| Formula | Space group | Case | Functional | Substitution energy [eV] |
|---|---|---|---|---|
| Y5Ir2 | P-1 | Ir-site Pd, sublattice concentration 1/8 | DFT (r2SCAN) | 0.51 |